Calculated properties

Si5C (space group I-4m2), +2% uniaxial strain along [001], other dimensions held / Tersoff (force field) (remark: doubtful: it relaxed to a cell whose proportions differ from the given one's by over 8%) / strain energy per atom: 4.270 meV per atom / stress along the uniaxial loading direction (positive for tension): 4.137 GPa
ordered Zr0.25Ti0.75O2 (space group P1) / DFT-r2SCAN (remark: doubtful) / electron effective mass m*: 4.08 m_e